DFT results

Task: estimate the DFT (r2SCAN) result for LuYO2Cl2 [Pmmn].
Answer: density 5.27 g/cm³, energy above competing phases 65 meV/atom and cohesive energy 6.11 eV/atom

Task: estimate the DFT (r2SCAN) result for HgPdO2 [C2/m].
Answer: density 9.63 g/cm³, energy above competing phases 49 meV/atom and cohesive energy 3.01 eV/atom

Task: estimate the DFT (r2SCAN) result for CsWSbO6 [Ima2, #46].
Answer: density 6.45 g/cm³ and cohesive energy 5.25 eV/atom

Q: What does DFT (r2SCAN) give for anyuiite (AuPb2)?
A: The density is 12.92 g/cm³, the energy above competing phases is -6 meV/atom, the cohesive energy is 3.10 eV/atom and the states at Fermi level is 0.34 per eV per atom.

Task: estimate the DFT (r2SCAN) result for Na5VO4(SO4) [Pc].
Answer: density 2.46 g/cm³, energy above competing phases 15 meV/atom and cohesive energy 4.54 eV/atom

Q: What does r2SCAN+rVV10 give for CrMoCl6 [R3]?
A: The density is 3.23 g/cm³, the energy above competing phases is 8 meV/atom and the cohesive energy is 3.62 eV/atom.

Task: estimate the r2SCAN+U result for Fe2O3(OH) [P1].
Answer: density 3.78 g/cm³, energy above competing phases 137 meV/atom and states at Fermi level 0.17 per eV per atom

Q: What does DFT-PBE give for CrPt5As [P4/mmm]?
A: The density is 16.27 g/cm³, the energy above competing phases is 33 meV/atom, the cohesive energy is 5.20 eV/atom and the states at Fermi level is 0.94 per eV per atom.

Task: estimate the DFT (r2SCAN) result for K2Lu2MnO5 [R3m, #160].
Answer: density 6.34 g/cm³, energy above competing phases 4 meV/atom and cohesive energy 5.57 eV/atom

Q: What does DFT (r2SCAN) give for LuScPt2In [Imm2, #44]?
A: The density is 11.95 g/cm³, the energy above competing phases is 96 meV/atom, the cohesive energy is 5.51 eV/atom and the states at Fermi level is 0.45 per eV per atom.

Q: What does r2SCAN+U+rVV10 give for MnCl3 [C2/c, #15]?
A: The density is 3.10 g/cm³, the energy above competing phases is 67 meV/atom and the states at Fermi level is 0.08 per eV per atom.

Q: What does DFT-PBE give for layered perovskite Sr2RuO4?
A: The density is 5.83 g/cm³, the energy above competing phases is -6 meV/atom, the cohesive energy is 5.30 eV/atom and the states at Fermi level is 0.47 per eV per atom.
In experiments on Sr2RuO4 (I4/mmm), the density is 5.911 g/cm³ (K2NiF4 type).